{"formula": "gas-phase oxidative addition Ru(cod)(CO)2 + H2 → RuH2(cod)(CO)2", "case": "cod: 1,5-cyclooctadiene", "xc": "ωB97M-V//ωB97X-D3(BJ)", "remark": "this method missed its lab check on transition metals' reaction enthalpies", "reaction enthalpy ΔHr (298 K) [kJ/mol]": -100.4, "Gibbs free energy of the products relative to the reactants at 100 °C and 1 bar [kJ/mol]": -51.8, "Gibbs free energy of the products relative to the reactants at 200 °C and 1 bar [kJ/mol]": -38.5, "Gibbs free energy of the products relative to the reactants at 300 °C and 1 bar [kJ/mol]": -25.0, "Gibbs free energy of the products relative to the reactants at 400 °C and 1 bar [kJ/mol]": -11.6}